Simulation summary

When ZrSHCl (R3m) is calculated with HSE06+D3, the theoretical smallest direct gap is 3.144 eV and the hole mass (harmonic mean over directions) is 0.821 m_e.
We ran DFT-HSE06 on the (010) GaAlS2Se surface (Cm) (thickness t = 11.2 Å) and found that its theoretical smallest direct gap is 2.919 eV.
When a (010) film of BeHg4Te5 (about 9 Å thick (on the ordered crystal's own axes)) is calculated with DFT-HSE06, the theoretical smallest direct gap is 1.567 eV.
When the (100) surface of Mg4ZnSe5 (I-4m2) (4.1 Å film) is calculated with DFT-HSE06, the theoretical smallest direct gap is 3.853 eV.